r2SCAN+rVV10 predicts that PtMoTe4 in No. 2 has a net spin moment of 0.00 μB per atom.
r2SCAN+rVV10 gives MgNiFeSnSe4 in Pmm2 (remark: the magnetic order is undecided) a net spin moment of 0.04 μB per atom.
r2SCAN meta-GGA predicts that ScNi4Si3 in P4/mmm has a net spin moment of 0.00 μB per atom.
r2SCAN meta-GGA predicts that Cs12C2Te5 in No. 189 has a net spin moment of 0.00 μB per atom.
r2SCAN+rVV10 gives ScIn3S6 in P-31m a net spin moment of 0.00 μB per atom.
r2SCAN+rVV10 gives Hg2IF in No. 113 a net spin moment of 0.00 μB per atom.
r2SCAN+U predicts that Mn5SiO12 in No. 65 has a net spin moment of 0.17 μB per atom.
r2SCAN meta-GGA gives SrMo2O5 in No. 156 a net spin moment of 0.00 μB per atom.
r2SCAN meta-GGA predicts that MgFeCu2 in No. 160 (remark: the magnetic order is undecided) has a net spin moment of 0.00 μB per atom.
r2SCAN+rVV10 predicts that Bi2AlO5 in No. 15 has a net spin moment of 0.00 μB per atom.
r2SCAN+rVV10 gives Sr2PbTe3 in No. 71 a net spin moment of 0.00 μB per atom.
r2SCAN+U predicts that Pb2Fe2O5 in Ima2 has a net spin moment of 0.00 μB per atom.
r2SCAN meta-GGA predicts that CoAlB in No. 12 has a net spin moment of 0.12 μB per atom.
r2SCAN meta-GGA predicts that Ca4C3 in No. 12 has a net spin moment of 0.00 μB per atom.
r2SCAN meta-GGA predicts that Zr3NbOs3Si2 in P-62m has a net spin moment of 0.00 μB per atom.
r2SCAN+D4 gives TeS2 in No. 164 a net spin moment of 0.00 μB per atom.
r2SCAN meta-GGA gives Zr5FeAu2 in No. 140 a net spin moment of 0.00 μB per atom.
r2SCAN meta-GGA predicts that Cu3Fe3Se8 in R-3m (remark: the magnetic order is undecided) has a net spin moment of 0.20 μB per atom.
r2SCAN meta-GGA gives YScHfO5 in No. 139 a net spin moment of 0.00 μB per atom.
r2SCAN meta-GGA predicts that Ni4GeAs in Pnma has a net spin moment of 0.00 μB per atom.
r2SCAN+U gives SrCrF5 in No. 19 (remark: the magnetic order is undecided) a net spin moment of 0.00 μB per atom.
r2SCAN+U predicts that ZnSc2GeO6 in No. 11 has a net spin moment of 0.00 μB per atom.
HSE06 hybrid DFT gives BaCuGaP2 in No. 74 a net spin moment of 0.00 μB per atom.
r2SCAN meta-GGA gives CoBO3 in No. 167 a net spin moment of 0.00 μB per atom.
r2SCAN meta-GGA predicts that VRh2Pt in No. 123 has a net spin moment of 0.00 μB per atom.
r2SCAN+rVV10 gives MgAuScSiS4 in P21/c a net spin moment of 0.00 μB per atom.
r2SCAN+rVV10 gives CdCo3S4 in No. 156 a net spin moment of 0.00 μB per atom.
r2SCAN+U predicts that BaMnCrO6 in No. 186 has a net spin moment of 0.00 μB per atom.
r2SCAN+rVV10 predicts that Zn3AlSb3 in No. 10 has a net spin moment of 0.00 μB per atom.
r2SCAN meta-GGA gives Pd3Ge2O5 in No. 65 a net spin moment of 0.00 μB per atom.
DFT-LDA predicts that Ti5W in No. 12 has a net spin moment of 0.00 μB per atom.
r2SCAN+rVV10 predicts that Hf2Te5 in No. 11 has a net spin moment of 0.00 μB per atom.